{"compound": "InAl2Sb3", "space_group": "P3m1", "method": "PBE", "unit cell dimension a [Å]": 4.499, "c [Å]": 11.02, "theoretical density [g/cm3]": 4.590, "⟨dNN⟩ [Å]": 2.720, "min. Al–1NN distance [Å]": 2.686, "longest Al bond length in the first coordination shell [Å]": 2.735}
{"compound": "ZnO", "system": "+2% axial strain in the [11-20] direction", "experimental value": "unstrained ZnO (hexagonal, P63mc): density = 5.66 g/cm³; unstrained ZnO (wurtzite, P63mc): a = 3.25, c = 5.21 Å (300 K)", "method": "PBE", "unit cell dimension a [Å]": 3.282, "c [Å]": 5.277, "theoretical density [g/cm3]": 5.414, "⟨dNN⟩ [Å]": 2.007, "min. Zn–1NN distance [Å]": 2.007, "longest Zn bond length in the first coordination shell [Å]": 2.015}
{"compound": "Cu", "experimental value": "a = 3.61 Å (fcc, 298 K), density = 8.9 g/cm³ (fcc, 298 K)", "method": "PBEsol", "unit cell dimension a [Å]": 3.568, "theoretical density [g/cm3]": 9.296, "⟨dNN⟩ [Å]": 2.523}
{"compound": "Li3Ag2F5", "space_group": "Immm", "method": "PBEsol", "unit cell dimension a [Å]": 2.873, "cell parameter along the b axis [Å]": 4.398, "c [Å]": 16.56, "theoretical density [g/cm3]": 5.263, "⟨dNN⟩ [Å]": 2.042, "min. Ag–1NN distance [Å]": 2.307}